Calculated properties

* WC-type TaN, monocrystalline, zero surface specularity, mean over crystallographic orientations: RPBE + a Boltzmann size-effect model (remark: not checked against measurements; its bulk resistivity comes from a calculation that missed its lab check) resistivity at 295 K for a film thickness of 5 nm 208 micro-ohm cm, resistivity at 295 K for a film thickness of 10 nm 133 micro-ohm cm, resistivity at 295 K for a film thickness of 20 nm 89.4 micro-ohm cm, resistivity at 295 K for a film thickness of 50 nm 58.6 micro-ohm cm
* pristine Ru(0001), reaction Ru(EtCp)2 → C14H17Ru* + H* (by C-H scission; Ru(EtCp)2 = bis(ethylcyclopentadienyl)ruthenium) at a full inhibitor layer of butylphosphonic acid (bound by BuPO3H2 → PC4H10O3* + ½ H2; 5.7 per nm²), A = 1.57 nm² per cell: r2SCAN+rVV10 (remark: not checked against measurements; a structure isn't fully relaxed; a surface atom is drawn up, over an unknown barrier; from a constrained structure, not a true saddle; the reference layer relaxed to a lower form) saddle-point energy relative to the isolated reactants 7.78 eV, surface reaction barrier starting from the adsorbed state 8.45 eV, shift of the transition-state energy by the inhibitor, inhibited less uninhibited surface, each at its best site 10.07 eV
* LiCu2P2 (I4/mmm), r2SCAN structure: HSE ballistic-limit conductance per cross-sectional area, current crossing the (001) plane 0.425 ×10¹⁵ S/m², ballistic-limit conductance per cross-sectional area, current crossing the (100) plane 0.410 ×10¹⁵ S/m², ballistic-limit conductance per cross-sectional area, current crossing the (110) plane 0.451 ×10¹⁵ S/m², ballistic-limit conductance per cross-sectional area, current crossing the (101) plane 0.428 ×10¹⁵ S/m², ballistic-limit conductance per cross-sectional area, current crossing the (111) plane 0.444 ×10¹⁵ S/m²
* abstraction reaction BBr₃ + SiCl₃ → BBr₂ + SiBrCl₃ in the gas phase: PBE0-D3(BJ)//ωB97X-D3(BJ) (remark: the same calculation in ωB97M-V missed its lab check on activation energies) ΔH‡(298 K) relative to separated reactants on the doublet surface 34.7 kJ/mol
* α-quartz SiO2(0001) with 9.7 geminal silanols per nm², recoil ejection of H from the surface, momentum imparted along the outward normal to the topmost atom, H, held to the surface by 1 H-O bond, 1.44 nm² surface cell at 0 K: r2SCAN molecular dynamics (remark: not checked against measurements) outward kinetic energy of the emitted hydrogen atom far from the surface, estimated for a recoil of 7.591 eV 0.28 eV, outward kinetic energy of the emitted hydrogen atom far from the surface, estimated for a recoil of 8.298 eV 1.19 eV
* gaseous Sn(acac), name: (acetylacetonato)tin: r2SCAN-D4//ωB97X-D3(BJ) (remark: not checked against measurements; a ground state's spin is unsure) adiabatic electron affinity Eea 0.63 eV, vertical detachment energy of the anion 0.94 eV
* F–Sn pair (neutral atoms, isolated), pair energy minus the sum of the isolated-atom energies, lowest state found: scalar-relativistic LDA (remark: not checked against measurements) interaction energy at a separation of 0.5 Å 894.5 eV, interaction energy at a separation of 0.6 Å 499.4 eV, interaction energy at a separation of 0.7 Å 293.7 eV, interaction energy at a separation of 0.8 Å 180.7 eV, interaction energy at a separation of 0.9 Å 114.0 eV, interaction energy at a separation of 1 Å 70.52 eV
* W substituting for Ti at the (131) twin boundary in C54 TiSi2, substituting on the most open Ti site, one solute atom per 0.73 nm², with a the shortest axis and c the longest: r²SCAN (remark: not checked against measurements) impurity segregation energy with respect to a substitutional lattice site in bulk TiSi₂ (negative if bound) 0.54 eV